Simulation summary

## gas-phase dissociation Ga(vinyl)3⁺ → Ga(vinyl)2 + C2H3⁺
ωB97M-V//ωB97X-D3(BJ) results
remark: not checked against measurements
energy change on dissociation at 0 K: 3.38 eV

## gas-phase dissociation of the loosely bound InH₃(PH₃)⁻ complex into InH₂(PH₃)⁻ and H
ωB97M-V//ωB97X-D3(BJ) results
remark: not checked against measurements
energy change on dissociation at 0 K: 2.18 eV

## gas-phase dissociation i-C3F7I⁻ → CF3CFICF2 + F⁻, parent molecule: heptafluoro-2-iodopropane
ωB97M-V//ωB97X-D3(BJ) results
remark: not checked against measurements
energy change on dissociation at 0 K: 3.65 eV

## gas-phase dissociation W(iPr)Cl5⁺ (rearranged) → WCl5 + iPr⁺
ωB97M-V//ωB97X-D3(BJ) results
remark: not checked against measurements
energy change on dissociation at 0 K: 0.98 eV

## the gas-phase dissociation MoCl5⁺ → MoCl4⁺ + Cl
ωB97M-V//ωB97X-D3(BJ) results
remark: not checked against measurements
energy change on dissociation at 0 K: 1.19 eV

## TiF₂(OH) + F⁺ dissociation channel of isolated TiF₃(OH)⁺
ωB97M-V//ωB97X-D3(BJ) results
remark: not checked against measurements
energy change on dissociation at 0 K: 10.96 eV

## the gas-phase dissociation LiMe⁺ → Li⁺ + CH3
ωB97M-V//ωB97X-D3(BJ) results
remark: not checked against measurements
energy change on dissociation at 0 K: 0.58 eV

## SiI₂⁻ formation by gas-phase elimination of atomic F from SiFI₂⁻
ωB97M-V//ωB97X-D3(BJ) results
remark: not checked against measurements
energy change on dissociation at 0 K: 6.12 eV

## O⁻ + InBr dissociation channel of isolated InOBr⁻
ωB97M-V//ωB97X-D3(BJ) results
remark: not checked against measurements
energy change on dissociation at 0 K: 2.79 eV

## RuCl₂(CO)₃⁺ → RuCl(CO)₃⁺ + Cl (gas phase)
ωB97M-V//ωB97X-D3(BJ) results
remark: not checked against measurements
energy change on dissociation at 0 K: 1.66 eV

## I⁻ + MoOI dissociation channel of isolated MoOI₂⁻
ωB97M-V//ωB97X-D3(BJ) results
remark: not checked against measurements
energy change on dissociation at 0 K: 2.59 eV

## AsCl₃ + O⁺ dissociation channel of isolated AsOCl₃⁺
ωB97M-V//ωB97X-D3(BJ) results
remark: not checked against measurements
energy change on dissociation at 0 K: 6.09 eV